Simulation summary

Formula; Symmetry; Case; Functional; P vibrational energy ħω (lowest of three modes, frozen host lattice) [meV]; P LVM energy (middle of 3 modes, fixed host) [meV]; Energy of the highest of the three local vibrational modes of P in a frozen host lattice [meV]
cubic TiC; #225; V_C–P complex, P coordinated by 6 Ti; r2SCAN; 56; 56; 56